crystal, functional, remark, result
59HfO₂–41ZrO₂ glass (mol%), r²SCAN with HSE06's shift, a learned potential made the glass, calculated Tauc bandgap E_g 5.221 eV; optical constant n at 633 nm 2.133
amorphous Si87Sr13 oxide, r²SCAN with HSE06's shift, a learned potential made the glass, calculated Tauc bandgap E_g 6.821 eV; optical constant n at 633 nm 1.515
Si₀.₈₅Mg₀.₁₅O₁.₆₁₁N₀.₁₅₉ glass, r²SCAN with HSE06's shift, a learned potential made the glass, calculated Tauc bandgap E_g 6.327 eV; optical constant n at 633 nm 1.556
As₃₈Ge₂₉Se₃₃ glass, r²SCAN with HSE06's shift, "a learned potential made the glass; this method failed a lab check: Tauc gap, between like materials", calculated Tauc bandgap E_g 0.910 eV
amorphous Bi63Ti24Ge13 oxide, r²SCAN with HSE06's shift, a learned potential made the glass, calculated Tauc bandgap E_g 3.554 eV; optical constant n at 633 nm 2.298
amorphous Al57Hf43 oxynitride with 5% N, r²SCAN with HSE06's shift, a learned potential made the glass, calculated Tauc bandgap E_g 5.248 eV; optical constant n at 633 nm 1.915
63.9In₂O₃–19.7SnO₂–16.4WO₃ glass (mol%), r²SCAN with HSE06's shift, a learned potential made the glass, calculated Tauc bandgap E_g 2.764 eV; optical constant n at 633 nm 2.120
amorphous Al57Ge31Y12 oxide, r²SCAN with HSE06's shift, a learned potential made the glass, calculated Tauc bandgap E_g 4.900 eV; optical constant n at 633 nm 1.738